First-principles data

* HfZrTi<sub>2</sub>Si<sub>4</sub> (space group #2), point defect Ge<sub>Si</sub> (next to 1 Hf, 2 Si, 4 Ti and 2 Zr), substituted fraction x = 1/16: DFT (PBEsol) electronic DOS in a window of about ±0.4 eV centered on the Fermi energy 0.360 states/eV per atom
* TaMoN2 (space group P3), neutral Ta vacancy (3-fold site), 36-atom cell: DFT (r2SCAN) electronic DOS in a window of about ±0.4 eV centered on the Fermi energy 0.400 states/eV per atom
* Sc<sub>2</sub>PCl<sub>3</sub> (space group #123): DFT (PBE) (remark: doubtful) electronic DOS in a window of about ±0.4 eV centered on the Fermi energy 0.293 states/eV per atom
* Si<sub>3</sub>CGe<sub>2</sub> (space group #156), point defect C<sub>Ge</sub> (q = 0) (site 2 of 2), supercell of 24 atoms: GFN1-xTB (tight binding) electronic DOS in a window of about ±0.4 eV centered on the Fermi energy 0.086 states/eV per atom
* GeSb<sub>2</sub>Se<sub>2</sub>Te<sub>2</sub> (space group #166), point defect Ge<sub>Se</sub> (q = 0), supercell of 28 atoms: DFT-LDA (remark: doubtful: the cells may differ in a second way, such as a distortion that only some of them made, so their differences needn't come from the stated change) electronic DOS in a window of about ±0.4 eV centered on the Fermi energy 0.406 states/eV per atom
* C15 MgZn<sub>2</sub> (space group #227), point defect Sc<sub>Mg</sub>, substituted fraction x = 1/8: DFT (PBEsol) electronic DOS in a window of about ±0.4 eV centered on the Fermi energy 0.313 states/eV per atom
* TaMoS<sub>2</sub>Se<sub>2</sub> (space group #156), point defect Mo<sub>Ta</sub> (q = 0), -1.5% biaxial strain in the (0001) plane, 24-atom supercell: r²SCAN+rVV10 electronic DOS in a window of about ±0.4 eV centered on the Fermi energy 0.290 states/eV per atom
* HfTi<sub>5</sub>N<sub>6</sub> (space group #10), point defect Pb<sub>Ti</sub> (site 3 of 3), doped with 20% lead: DFT-LDA electronic DOS in a window of about ±0.4 eV centered on the Fermi energy 0.345 states/eV per atom
* Pt<sub>2</sub>PdNiSi<sub>4</sub> (space group #6), point defect Fe<sub>Ni</sub>, substituted fraction x = 1/4: DFT (r2SCAN) electronic DOS in a window of about ±0.4 eV centered on the Fermi energy 0.261 states/eV per atom
* WGeSi (space group #8): DFT (r2SCAN) electronic DOS in a window of about ±0.4 eV centered on the Fermi energy 0.150 states/eV per atom
* NbSb<sub>2</sub> (space group #12), point defect W<sub>Nb</sub>, doped with 25% tungsten: DFT (PBE) (remark: doubtful) electronic DOS in a window of about ±0.4 eV centered on the Fermi energy 0.347 states/eV per atom
* HfN (space group #194), point defect V<sub>Hf</sub> (q = 0), +1% biaxial strain in the (0001) plane, 36-atom supercell: DFT (PBEsol) electronic DOS in a window of about ±0.4 eV centered on the Fermi energy 0.239 states/eV per atom
* Hf<sub>3</sub>TaNb<sub>2</sub>N<sub>6</sub> (space group #156), point defect S<sub>N</sub> (site 1 of 6), doped with 16.7% sulfur: DFT (PBEsol) electronic DOS in a window of about ±0.4 eV centered on the Fermi energy 0.332 states/eV per atom
* ThCr2Si2-type BaPd<sub>2</sub>As<sub>2</sub>, point defect Sr<sub>Ba</sub>, substituted fraction x = 1/5: DFT (PBE) electronic DOS in a window of about ±0.4 eV centered on the Fermi energy 0.487 states/eV per atom
* ZrTi3Cr2N6 (space group P2/m), C substituting for N (next to 4 Cr and 2 Ti), 8.33% C: DFT (PBEsol) electronic DOS in a window of about ±0.4 eV centered on the Fermi energy 0.435 states/eV per atom, spin polarization ratio near the Fermi energy -1.77 %, net magnetic moment of the simulation cell (spin only) 7.201 μ_B, maximum local spin moment 1.984 μ_B
* WAl5 (space group P6322): DFT-LDA electronic DOS in a window of about ±0.4 eV centered on the Fermi energy 0.188 states/eV per atom